Formula & Symmetry & Case & Theory & Remark & Result \\
\hline
LaIrCoP2 & I-4m2 & neutral interstitial C (C(i)), 25-site supercell, all Δμ = 0 relative to the elemental phases & PET-OMat-S (machine-learned potential) & - & formation enthalpy 0.56 eV \\
Ni3CuAl4 & Pmmm & Zn on the Al site (ZnAl) (next to 8 Ni), 1-in-16 replacement & DFT-HSE06 & - & substitutional energy 0.83 eV \\
Y2Ni4GaGe3 & P-4m2 & - & DFT-HSE06 & - & calculated band gap 0.00 eV \\
Zr2Rh2Au & P4/mbm & (100) surface plane, 7.3 Å thick film & DFT-r2SCAN & doubtful: the cells may differ in a second way, such as a distortion that only some of them made, so their differences needn't come from the stated change & surface energy σ 1.92 J/m^2 \\
FeSbSe & P21/c & (010) surface plane, 9.0 Å thick film & r2SCAN+rVV10 & - & vacuum work function 4.75 eV \\
CuAgSn8 & C222 & - & DFT-HSE06 & - & formation energy per atom 0.10 eV per atom \\
Ca2Pd9Sb4 & P-3m1 & - & DFT-PBEsol & - & density of states within about 0.4 eV of the Fermi energy 0.470 states/eV per atom \\
TaW2S3Se3 & Cm & isolated sheet, 3 layers thick & HSEsol & doubtful & vacuum work function 5.48 eV \\
Sc4CNSe2 & P2/m & neutral Sc-site vacancy (VSc) (next to 2 C and 1 N), 32-atom supercell & r2SCAN-L & - & density of states within about 0.4 eV of the Fermi energy 0.176 states/eV per atom \\
PbRuTeO6 & P312 & (11-20) surface, 5.3 Å film & PBEsol+DMFT & - & calculated band gap 0.00 eV \\
BaSnCuSe3 & - & (001) thin film, ≈9-Å-thick layer with the outermost Se substituted by Te, indices in the ordered crystal's lattice basis & DFT-PBEsol & - & density of states within about 0.2 eV of the Fermi energy 0.310 states/eV per atom \\
Sr2PbSnO & P4/mmm & - & DFT-PBEsol & - & Voigt–Reuss–Hill shear modulus 28.58 GPa; E_VRH 72.51 GPa; highest phonon frequency at q = 0 for the cell used in the calculation 252.1 cm^-1; ν (Hill average) 0.269; vL (polycrystal) 3.672 km s⁻¹; aggregate shear-wave velocity VS 2.066 km s⁻¹ \\